First-principles data

When Ag2InAlTe2Se2 [P1] is calculated with MACE-MPA-0 (machine-learned potential), the bulk modulus B$_{0}$ is 40 GPa.
We ran r2SCAN+SOC on K$_{2}$AcSbTe$_{4}$ [P2/m] and found that its ΔE$_{f}$ is -1.16 eV per atom.
When BaRuAs [P4/nmm] is calculated with DFT (PBEsol), the electronic density of states near the Fermi level (within about 0.2 eV) is 0.776 states/eV per atom, the Hill-averaged shear modulus G$_{H}$ is 19.95 GPa, the Young's modulus (Voigt–Reuss–Hill average) is 49.10 GPa, the elastic stiffness constant C$_{11}$ is 106.4 GPa, the elastic stiffness constant C$_{12}$ is 24.58 GPa and the elastic stiffness constant C$_{13}$ is 12.96 GPa.
We ran r2SCAN+rVV10 on AsSb$_{3}$Se$_{3}$Te$_{3}$ [Pm] and found that its ΔE$_{f}$ is -0.15 eV per atom.
We ran TPSS on TiZrSnC [P6$_{3}$mc] and found that its mean atomic volume is 16.4 A^3/atom.
We ran HSE06 hybrid DFT on alpha′-Ag$_{3}$In (+1% strain along [111], no Poisson relaxation) and found that its computed band gap is 0.00 eV.
We ran HSE06 hybrid DFT on Ca$_{2}$IrAgC [P4/mmm] and found that its bulk modulus B$_{0}$ is 79 GPa.
We ran DFT (PBEsol) on TaW$_{7}$ [P4/mmm] and found that its mean atomic volume is 15.9 A^3/atom.